Computed values

Within rev-vdW-DF2//r2SCAN+rVV10, the etch step (*NH)(*O)SiF2 + HF(g) + H2O(g) → (*NH)SiF3 + *OH + H2O(g) (HF breaking the Si-O back bond, with H2O as the proton's relay; once the site has reacted with 1 HF) on amorphous Si₂N₂O with 1.7 × 10¹⁴ NH₂/cm², 3.4 × 10¹⁴ OH/cm² and 3.4 × 10¹⁴ NH/cm² (at the Si (initially F 1.58/1.60 Å, O 1.62 Å, N 1.68 Å) where the 1.62 Å bond breaks, 1.18 nm² cell area) (remark: not checked against measurements; one patch of a glass that a learned potential made; one site of one small amorphous model; the surface is metastable, as it has a lower form) is found to have a total binding energy of the two coadsorbed reactants relative to the free molecules and surface (negative if bound) of -1.63 eV and an energy of the separated products relative to the separated reactants for the best site found of -0.73 eV. The reaction N-WCl4* + NH3 + NH3 → N-WCl3(NH2)* + NH3·HCl (co-reactant's ligand exchange; following N-H* + WCl5 → N-WCl4* + HCl; the grafted W is bonded to one N of the surface; one surface proton has also moved) on beta-Si₃N₄ (0001) surface, 6.0 NH₂/nm² + 6.0 NH/nm² (A = 1.50 nm² per surface cell) was studied in RPBE//r2SCAN+rVV10 (remark: not checked against measurements), where its adsorption energy of both molecules together, before reaction, negative if bound equals -0.57 eV and its E(adsorbed products) − E(separated reactants), before desorption equals 0.03 eV. The etch step (*Si)(*SiH)2SiF + HF(g) + NH3(g) → (*SiH)2SiF2 + *SiH + NH3(g) (HF breaking the Si-Si back bond, with NH3 as the proton's relay) on Si(110), with one H on each top Si atom (1.25 nm² cell) was studied in HSE06-D3(BJ)//r2SCAN+rVV10 (remark: not checked against measurements), where its total binding energy of the two coadsorbed reactants relative to the free molecules and surface (negative if bound) equals -0.94 eV, its reaction energy from separated reactants to separated products equals -0.79 eV, its reaction energy ΔEr (free reactants to adsorbed products, desorption excluded) equals -0.98 eV and its energy required to desorb the volatile reaction product equals 0.20 eV. The etch step (*O)SiF3 + HF(g) + NH3(g) → *OH + NH3(g) + SiF4(g) (HF breaking the last Si-O back bond, with NH3 as the proton's relay; once the site has reacted with 1 HF) on α-quartz SiO2(0001) with 9.7 F per nm² (1.44 nm² cell) was studied in RPBE//r2SCAN+rVV10 (remark: not checked against measurements), where its total binding energy of the two coadsorbed reactants relative to the free molecules and surface (negative if bound) equals -0.41 eV, its reaction energy from separated reactants to separated products equals -0.73 eV, its reaction energy ΔEr (free reactants to adsorbed products, desorption excluded) equals -0.75 eV and its energy required to desorb both gaseous products equals 0.02 eV. Within HSE06-D3(BJ)//r2SCAN+rVV10 with a ωB97M-V cluster correction, the etch step (*GeH)(*Si)2Si(OH) + H2O(g) + H2O(g) → (*GeH)(*Si)Si(OH)2 + *SiH + H2O(g) (H2O breaking the Si-Si back bond, with a second H2O as the proton's relay) on H-terminated Si₀.₅Ge₀.₅(100)-(2×1) with one H per dimer atom (Si site with initial bond lengths Si–O 1.66 Å, Si–Si 2.35 and 2.36 Å, Si–Ge 2.47 Å, cleavage of the 2.36 Å bond, 1.22 nm² surface cell) (remark: not checked against measurements; one random arrangement of the alloy) is found to have a total binding energy of the two coadsorbed reactants relative to the free molecules and surface (negative if bound) of -0.88 eV, a reaction energy from separated reactants to separated products of -0.51 eV, a reaction energy ΔEr (free reactants to adsorbed products, desorption excluded) of -0.90 eV and an energy required to desorb the volatile reaction product of 0.38 eV.